DD-PBE0 on r2SCAN+rVV10 geometries gives a (100) superlattice of rutile TiO2 and SiO2 (1 and 1 cation planes in turn, stress-free, space group Cmmm) (remark: not checked against measurements) a calculated band gap of 2.7 eV.

rev-vdW-DF2 predicts that the splitting of adsorbed SiH2N(C(CH3)(NCH3))(CH3) into surface-bound SiH2 and N,N'-dimethylacetamidinate fragments on the (111) face of iridium (Me-amd: N,N'-dimethylacetamidinate) has a r(N···Si) of the scissile bond in the transition structure of 2.66 angstrom, a magnitude of the TS imaginary frequency with the slab atoms held fixed of 81 cm⁻¹, a net Bader charge of the adsorbate at the transition state of 0.38 e and a ZPE(TS) − ZPE(reactant state) of -0.06 eV.

B2GP-PLYP-D3(BJ)//ωB97X-D3(BJ) gives gaseous AlH(NMe3) (name: hydrido(trimethylamine)aluminium) (remark: not checked against measurements; more diffuse functions might bind the anion more; the ion is at best metastable; a dipole-bound anion wouldn't show in this basis) an adiabatic electron affinity (optimised anion fragmented but still loosely held together) of -0.48 eV.

optB88-vdW//rev-vdW-DF2 predicts that the reaction Ta(CH3)Cl* → TaCl* + CH3* on Si-terminated TaSi2(10-12) (remark: the same calculation in rev-vdW-DF2 missed its lab check) has an activation energy (E_a) relative to the adsorbed reactant state of 0.48 eV.

r2SCAN meta-GGA gives Ca replacing Cu (Ca_Cu) in Cu2O (space group Pn-3m, cubic) a shortest Ca–O bond length, q = +1 of 2.21 angstrom and an off-center distance of the Ca dopant, charge state +1 of 1.01 angstrom.

ωB97M-V//ωB97X-D3(BJ) predicts that the gas-phase dissociation GaH2I⁺ → GaHI + H⁺ (remark: not checked against measurements) has a dissociation energy D_0 of 7.49 eV.

HSE06 on r2SCAN geometries predicts that an In atom (bonded to 5 O at 2.08 to 2.58 Å) in amorphous In-Ga-Zn oxide (In:Ga:Zn = 2:2:1) (defect-free, quenched sample 5) (remark: such values missed their lab check, which had only other elements; a learned potential made the glass) has a quadrupole coupling constant C_Q of ¹¹⁵In of -207 MHz.

rev-vdW-DF2 gives the SiH3Cl adsorbate on the silicon-terminated (111) face of C54-structured TiSi2 already covered by 8.8 additional silicon atoms per square nanometer (simulation cell of 1.36 nm² in the surface plane) an adsorbate Si–H bond length of 1.49 angstrom and an adsorbate Si–Cl bond length of 2.08 angstrom.

scalar-relativistic CCSD(T) predicts that the Al + Ta system (two neutral atoms in free space) (ΔE = E_pair − ΣE_atom, lowest electronic state identified) (remark: not checked against measurements) has an E_int at R = 0.8 Å of 271.3 eV.

r2SCAN+rVV10//rev-vdW-DF2 gives the reaction of adsorbed NH3 with adsorbed O to form adsorbed NH2 and adsorbed OH on the (110) surface of CsCl-structured RuSi terminated by both Ru and Si (remark: the same calculation in rev-vdW-DF2 missed its lab check) an E_act vs. separately adsorbed reactants of 0.94 eV.

ωB97X-D3(BJ) predicts that the reactant complex of the gas-phase oxidative addition Ru(CH3)Cp(CO) + NH3 → RuH(CH3)(NH2)Cp(CO) (singlet) has an entropy minus the summed entropies of the isolated reactants, all at 1 bar and 298 K of -150.8 J/(mol K) and a Hirshfeld charge of the first reactant fragment of -0.23 e.

harmonic transition-state theory on optB88-vdW//rev-vdW-DF2 gives the reaction CH3CHCH* → CH3CCH* + H* on Si-terminated NbSi2(10-12) (remark: the same calculation in rev-vdW-DF2 missed its lab check on barriers) a log10 k_fwd (s⁻¹) at 200 °C of 5.3, a log10 k_fwd (s⁻¹) at 300 °C of 6.5, a log10 k_fwd (s⁻¹) at 400 °C of 7.4 and a log10 k_b (s⁻¹ per site, unit coverages) at 300 °C of 5.3.

ωB97M-V//ωB97X-D3(BJ) predicts that the gas-phase dissociative ionization e⁻ + c-Si5H10 → H9Si5 (SMILES [SiH]1[SiH2][SiH2][SiH2][SiH2]1) + H⁺ + 2 e⁻ (parent molecule: cyclopentasilane) (remark: not checked against measurements) has a minimum energy thermochemically required for the reaction at 0 K of 17.12 eV.

harmonic transition-state theory on RPBE//rev-vdW-DF2 gives the loss of one H atom from adsorbed HCOOH to the Rh(111) surface, leaving HCOO* and H*, at a CO precoverage of 6.0 per nm² (simulation cell of 1.01 nm² in the surface plane) (remark: any barrier to entering the layer is left out) a log10(s_r) at 300 °C, with s_r the reactive sticking coefficient without blocking by the layer of -7.8.

GGA-PBEsol predicts that Ti4P3 (space group I-43d, cubic) (at the r2SCAN equilibrium geometry) has a ballistic-limit conductance per cross-sectional area, current crossing the (001) plane of 0.459 ×10¹⁵ S/m², a ballistic-limit conductance per cross-sectional area, current crossing the (110) plane of 0.448 ×10¹⁵ S/m² and a ballistic-limit conductance per cross-sectional area, current crossing the (111) plane of 0.465 ×10¹⁵ S/m².

HSE06 on r2SCAN geometries predicts that an O atom (bonded to 1 In and 2 Zn; 3.47 Å from the defect) at interstitial H (charge +1; as a hydroxyl; nearest metals Zn at 2.4 Å, Zn at 2.4 Å, Zn at 2.5 Å, Zn at 2.7 Å and Zn at 2.8 Å) in amorphous InGaZnO_x (In/Ga/Zn molar ratio 1/1/4) (remark: such values missed their lab check; a learned potential made the glass) has a ¹⁷O quadrupolar coupling constant C_Q of 4.05 MHz.

HSE06-D3(BJ)//r2SCAN+rVV10 gives H2 adsorbed on a full inhibitor layer of methanesulfonic acid (bound by MeSO3H + NH2* → CH3SO3* + NH3; 3.4 per nm²) on amorphous Si3N4 with 4.3 NH2 and 4.3 NH per nm² (1.16 nm² cell) (remark: r2SCAN+rVV10 missed its lab check on layers' densities and losses; one patch of a glass that a learned potential made; the slab has a lower form) a non-dissociative adsorption energy (negative if bound) of -0.08 eV.

HSE06 hybrid DFT gives O on C's site next to interstitial H in 4H-SiC (space group P63mc) (4H polytype, charge 0, spin 1/2, on the quasi-cubic site of C, about C1 symmetry, nucleus: C with 4 Si at 1.88 to 1.89 Å, 4.66 Å from the atom with the most spin) (remark: this charge is never the stable one; rough, as it's sensitive to the k-mesh) a ¹³C hyperfine A-tensor eigenvalue closest to zero of 14.6 MHz, a ¹³C hyperfine principal value A_2 (intermediate in magnitude) of 14.7 MHz, a largest-magnitude principal value of the ¹³C hyperfine tensor of 18.8 MHz and a core-polarization correction to the ¹³C Fermi-contact hyperfine coupling of -0.97 MHz.

rev-vdW-DF2//r2SCAN+rVV10 predicts that MoCl5 adsorbed on a full inhibitor layer of aniline (bound by aniline → C6H6N* + H*; 1.4 per nm²), less one molecule per cell, on dehydrated surface of amorphous SiO2 bearing strained, exposed Si centers and 1.4 free OH groups per square nanometer (lateral cell area: 1.45 nm²) (remark: not checked against measurements; one patch of a glass that a learned potential made; the slab has a lower form) has a non-dissociative adsorption energy (negative if bound) of -0.73 eV.

scalar-relativistic r2SCAN gives the Nb + Os system (two neutral atoms in free space) (lowest-lying state found, taken as positive with the positive pole at Os) a dipole moment function μ(R) at R = 0.8 Å of -3.58 D, a dipole moment function μ(R) at R = 0.9 Å of -2.88 D, a dipole moment function μ(R) at R = 1 Å of -3.10 D, a dipole moment function μ(R) at R = 1.1 Å of -3.27 D, a dipole moment function μ(R) at R = 1.2 Å of -1.19 D and a dipole moment function μ(R) at R = 1.3 Å of -1.20 D.

r2SCAN+rVV10 gives a Cl atom (bonded to B, and to Zn of the surface) of intact adsorbed BCl3 on amorphous InGaZnO4 with 6.9 OH groups/nm² (0.86 nm⁻² coverage) (remark: one small patch, and a learned potential made the glass; the surface is metastable, as it has a lower form; a bond of the surface opens) a bonded Cl–B distance of 2.01 angstrom, an adsorbate–surface Cl–Zn bond length of 2.42 angstrom and a height h above the top non-H atom of the adsorbate-free slab of -1.3 angstrom.

ωB97M-V//ωB97X-D3(BJ) predicts that the gas-phase DEA reaction ZnI2 + e⁻ → ZnI + I⁻ (remark: not checked against measurements) has a minimum energy thermochemically required for the reaction at 0 K of 0.20 eV.

scalar-relativistic r2SCAN gives the Be + P system (two neutral atoms in free space) (ΔE = E_pair − ΣE_atom, lowest electronic state identified) (remark: not checked against measurements) an E_int at R = 0.7 Å of 70.90 eV, an E_int at R = 0.8 Å of 46.86 eV, an E_int at R = 0.9 Å of 32.14 eV, an E_int at R = 1 Å of 22.16 eV, an E_int at R = 1.1 Å of 14.84 eV and an E_int at R = 1.2 Å of 9.454 eV.

HSE06 on r2SCAN geometries predicts that an O atom (bonded to 1 In, 1 Ga and 1 Zn; 3.67 Å from the defect) at an O vacancy (charge 0; the missing O was bonded to 1 In, 1 Ga and 1 Zn; nearest metals Ga at 1.7 Å, In at 1.8 Å, Zn at 2.5 Å, Zn at 3.3 Å and Zn at 3.5 Å) in amorphous InGaZnO_x (In/Ga/Zn molar ratio 1/3/6) (remark: such values missed their lab check; a learned potential made the glass) has a ¹⁷O quadrupolar coupling constant C_Q of 5.25 MHz.

PBE0-D3(BJ) on r2SCAN+rVV10 geometries gives the reaction Hf-O + CH3OH → Hf-OCH3 + H-O of one molecule with one Hf-O bond in HfO2 (amorphous) (for a single typical 2.17 Å bond, target Hf 7-fold coordinated by O, leaving O 4-fold by Hf at 101°, 106° and 130° to the bond) (remark: not checked against measurements; a learned potential made the glass; other bonds change too; the search is unsure in glasses with a metal) a pre-reactive complex energy relative to the separated reactants (free molecule and empty glass) of 2.14 eV.

HSE06 on r2SCAN+rVV10 geometries gives polar orthorhombic (Pca21) Hf0.5Zr0.5O2 with Mg on 3.12% of the cation sites and compensating vacancies on 1.56% of the O sites ((001) film under 0% biaxial strain, one quasirandom Zr16Hf15MgO63 supercell, lowest of the unconstrained polarization-reversal paths found, 32 f.u. reversed) (remark: not checked against measurements; the path passes a structure below both polar states) a switching barrier E_b of 34.4 meV per formula unit.

GGA-PBEsol predicts that randomly placed H atoms on C sites in TiC (space group Fm-3m) (2.9 per 100 lattice sites, or 6% of the C sites) has a theoretical density of 4.95 g/cm^3 and a volume dilatation referred to a perfect lattice of as many sites (uncertain by no less than 0.5 percentage points) of 0.1 %.

scalar-relativistic PBE0 predicts that the He + Fe system (two neutral atoms in free space) (most stable electronic state found within the spin-unrestricted approach) (remark: unlike r2SCAN's) has a number of spin-up minus spin-down electrons with the atoms 0.7 Å apart of 2 and a number of spin-up minus spin-down electrons with the atoms 1.3 Å apart of 2.

rev-vdW-DF2//r2SCAN+rVV10 predicts that butyltrihydroxysilane adsorbed on bare TiN(100) slab (lateral cell area: 1.16 nm²) (remark: not checked against measurements) has a non-dissociative adsorption energy (negative if bound) of -1.76 eV.

HSE06 hybrid DFT gives BaPt5 (space group P6/mmm, hexagonal) (at the r2SCAN equilibrium geometry) a v_F (Fermi-surface average) of 6.66 ×10⁵ m/s.

B2GP-PLYP-D3(BJ)//ωB97X-D3(BJ) predicts that the dissociation of gaseous GeCl(OH) into GeCl and OH (remark: not checked against measurements) has a dissociation energy at 0 K of 4.45 eV.

rev-vdW-DF2 gives the transition-state structure for C diffusing into the Ru(0001) slab (C areal density 1.7 nm⁻², path endpoints: lowest-energy sites on the surface and up to 2.15 Å below it) a vertical offset of C above the highest atoms of the clean substrate of 0.06 angstrom, a minimum C–Ru interatomic distance of 1.85 angstrom and a Bader charge of the carbon atom of -0.62 e.